Calculated properties

Calculations on ReWCr10 (space group P-1) with HISS yield an average volume per atom of 11.8 Å³/atom.
Calculations on MoPtGe (space group Pnma) with r²SCAN yield a Debye temperature ΘD from the average sound velocity of 324.5 K.
Calculations on TiZnAl (space group P6₃/mmc, hexagonal) with HSE (remark: without LO-TO splitting) yield a highest-frequency Γ mode without LO–TO splitting of 352 1/cm.
With HSE, we obtain for NiAs-type zirconium monotelluride (space group P6₃/mmc, hexagonal) a mean density of states in a window of roughly ±0.2 eV centred on EF of 0.308 states/eV per atom.
Calculations on nickel indium sulfide (NiIn₂S₄) (space group I4̄, tetragonal) with HSE12 yield a magnetic moment of 0.29 μB/atom.
Calculations on hexagonal zirconium monoxide with TPSS yield a mean density of states in a window of roughly ±0.2 eV centred on EF of 0.041 states/eV per atom.
With HSE, we obtain for CaTeSe₂ (space group P4mm, tetragonal) (remark: doubtful: the k-mesh, or the interpolation on it, may be too coarse) a mean density of states in a window of roughly ±0.2 eV centred on EF of 0.078 states/eV per atom.
With rev-vdW-DF2, we obtain for Zr2SnSSe5 (space group Cm) (+1.6% biaxial strain in the (001) plane, other dimensions held) a computed E_gap of 0.00 eV.